Computed values

We ran PET-MAD-S 1.6 (machine-learned potential) on NiPdAg2O4 (space group P2/m) (-1% biaxial strain in the (001) plane) and found that its lowest zone-center optical phonon frequency (negative if imaginary) is 44.64 cm^-1.

When In2GaAlP4 (space group I-42m, tetragonal) is calculated with r²SCAN, the lowest zone-center optical phonon frequency (negative if imaginary) is 89.09 cm^-1, the isotropic average of the lattice thermal conductivity tensor at room temperature is 39.20 W/(m·K), the κph(300 K) perpendicular to the c axis is 41.09 W/(m·K), the lattice thermal conductivity κL along c at room temperature is 35.42 W/(m·K) and the average κL at room temperature (isotopically pure) is 39.67 W/(m·K).

When GaAl3AsSb3 (space group P3m1) (-1.2% uniaxial strain along [0001]) is calculated with PBEsol+D3(BJ), the lowest zone-center optical phonon frequency (negative if imaginary) is 34.96 cm^-1.

When WPt3Cu2 (space group P4/mmm, tetragonal) is calculated with GGA-PBEsol, the lowest zone-center optical phonon frequency (negative if imaginary) is 64.51 cm^-1, the e-ph resistivity at room temperature (I ∥ ab) is 10.16 μΩ·cm, the phonon-limited electrical resistivity ρc at room temperature is 15.96 μΩ·cm, the EPC constant λ is 0.281 and the electron mean free path (EMFP) at room temperature is 9.663 nm.

We ran r2SCAN+D3(BJ) on NbWS3Se (space group P3m1, trigonal) and found that its lowest zone-center optical phonon frequency (negative if imaginary) is 25.49 cm^-1.

When SrPt4O8 (space group R-3m, rhombohedral) is calculated with r²SCAN, the lowest zone-center optical phonon frequency (negative if imaginary) is -351.0 cm^-1.

When In5SnSb3Te (space group P1, triclinic) (under uniaxial strain of -1.2% in the [010] direction) is calculated with GGA-PBEsol, the lowest zone-center optical phonon frequency (negative if imaginary) is 43.56 cm^-1.

When V8Pd (space group I4/mmm, tetragonal) is calculated with r²SCAN, the lowest zone-center optical phonon frequency (negative if imaginary) is 144.6 cm^-1.

When Li2Ga (space group Cmcm) is calculated with LDA, the lowest zone-center optical phonon frequency (negative if imaginary) is 74.30 cm^-1.

When InS (space group R-3m) (+3% shear strain between [11-20] and [0001]) is calculated with HSE06+D3, the lowest zone-center optical phonon frequency (negative if imaginary) is 46.62 cm^-1.

We ran vdW-DF3-opt1 on Si3Se4 (space group Pbam, orthorhombic) (under uniaxial strain of +1.6% in the [010] direction) and found that its lowest zone-center optical phonon frequency (negative if imaginary) is 42.74 cm^-1.

We ran r²SCAN on CoIrGe2 (space group Pmn21, orthorhombic) (ε = +2% along [010], all other strain components zero) and found that its lowest zone-center optical phonon frequency (negative if imaginary) is 79.49 cm^-1.

When Sn2Si7C (space group R3m, rhombohedral) (-1.5% biaxial strain parallel to (0001)) is calculated with r²SCAN, the lowest zone-center optical phonon frequency (negative if imaginary) is 51.39 cm^-1.

When RuCuZnSn (space group F-43m, cubic) is calculated with MACE-MPA-0 (machine-learned potential), the lowest zone-center optical phonon frequency (negative if imaginary) is 119.8 cm^-1.

We ran SevenNet-l3i5 (machine-learned potential) on Rb5NaC2O6F2 (space group Pm, monoclinic) and found that its lowest zone-center optical phonon frequency (negative if imaginary) is -67.30 cm^-1.

When Nb2VMn3 (space group P4/mmm, tetragonal) is calculated with SOGGA, the lowest zone-center optical phonon frequency (negative if imaginary) is 104.7 cm^-1.

When ZnP2 (space group I4122, tetragonal) is calculated with GGA-PBEsol, the lowest zone-center optical phonon frequency (negative if imaginary) is 93.74 cm^-1.

When KAg2CuO2 (space group I4/mmm) is calculated with SOGGA, the lowest zone-center optical phonon frequency (negative if imaginary) is 36.43 cm^-1.

We ran GGA-PBEsol on Sc3S2 (space group R-3m) and found that its lowest zone-center optical phonon frequency (negative if imaginary) is 134.1 cm^-1.

We ran PET-MAD-S 1.6 (machine-learned potential) on Ti3MoCN3 (space group R3m, rhombohedral) and found that its lowest zone-center optical phonon frequency (negative if imaginary) is 108.3 cm^-1.

We ran GGA-PBEsol on wurtzite MgTe and found that its lowest zone-center optical phonon frequency (negative if imaginary) is 36.46 cm^-1, its relative permittivity εr (electronic contribution, averaged over directions) is 5.596, its long-wavelength refractive index n∞ averaged over polarisation directions is 2.366 and its optical anisotropy Δn (ne − no) is 0.026.

When TeCl3 (space group Cm) (at 4 GPa) is calculated with r2SCAN+D3(BJ), the lowest zone-center optical phonon frequency (negative if imaginary) is 60.89 cm^-1.

We ran GGA-PBEsol on antiperovskite Mg3NBi and found that its lowest zone-center optical phonon frequency (negative if imaginary) is 138.3 cm^-1 and its optical anisotropy Δn (ne − no) is 0.000.

We ran LDA on MgCdZn2S4 (space group P-42m, tetragonal) (+2% biaxial strain parallel to (001)) and found that its lowest zone-center optical phonon frequency (negative if imaginary) is 69.33 cm^-1.

We ran HSE on Li3Ti3Ir3SnSi2 (space group Imm2, orthorhombic) (+2.25% biaxial strain parallel to (100)) and found that its lowest zone-center optical phonon frequency (negative if imaginary) is 102.5 cm^-1.

We ran GGA-PBEsol on RuRh4Ti5 (space group P4/mmm, tetragonal) and found that its lowest zone-center optical phonon frequency (negative if imaginary) is 60.78 cm^-1.

We ran PET-OMAD-S (machine-learned potential) on TiNbVBi (space group I4/mmm, tetragonal) (-1% biaxial strain parallel to (100)) and found that its lowest zone-center optical phonon frequency (negative if imaginary) is 58.25 cm^-1.

When Ba3Tl2O6 (space group I4/mmm, tetragonal) is calculated with GGA-PBEsol, the lowest zone-center optical phonon frequency (negative if imaginary) is -49.03 cm^-1.

We ran GGA-PBEsol on ZrIrPtNi (space group Pmmm, orthorhombic) and found that its lowest zone-center optical phonon frequency (negative if imaginary) is 122.5 cm^-1.

When AlB2-type CaSi2 is calculated with MACE-MPA-0 (machine-learned potential), the lowest zone-center optical phonon frequency (negative if imaginary) is -60.72 cm^-1.

When InAl6P7 (space group Imm2) is calculated with MACE-MPA-0 (machine-learned potential), the lowest zone-center optical phonon frequency (negative if imaginary) is 63.50 cm^-1.

When CeSnO4 (space group P4/mmm, tetragonal) (-3% biaxial strain parallel to (001)) is calculated with GGA-PBEsol, the lowest zone-center optical phonon frequency (negative if imaginary) is -277.0 cm^-1.